First-principles data

According to PBE0, spinel Zr₃N₄ has a maximum zone-centre phonon frequency ω_max of the modelled cell of 801.2 cm⁻¹.
According to rigid-ion Morse (force field), Ba₂SrZr₃O₉ (space group P6₃/mmc, #194) has a maximum zone-centre phonon frequency ω_max of the modelled cell of 968.9 cm⁻¹.
According to r²SCAN, CsAuO2 (space group Cmcm) has a maximum zone-centre phonon frequency ω_max of the modelled cell of 600.2 cm⁻¹.
At the r²SCAN level, ordered Sn₀.₁₂₅Si₀.₃₇₅Ge₀.₅ (space group Pm, #6) shows a maximum zone-centre phonon frequency ω_max of the modelled cell of 460.4 cm⁻¹ and a ΔH_mix relative to SnGe (Pmna) and SiGe (Pmna) of 32.26 meV atom⁻¹.